At the PBE level, Al substituting for Co in Co4HfZrSi4 (P4/mmm) (12.5% Al) shows a lattice constant a of 3.728 Å, a lattice constant c of 9.863 Å, a mean distance from the doped site to its 4 nearest neighbours of 2.400 Å and a change in volume per atom of 1.990 %.